Simulation summary

Task: estimate the r2SCAN+rVV10 result for a single In adatom on Mo(211) (remark: this method missed its lab check on barriers; the program warned about an electronic state; the slab's magnetism may be an artefact).
Answer: E<sub>a</sub> for exchange with a surface atom 1.721 eV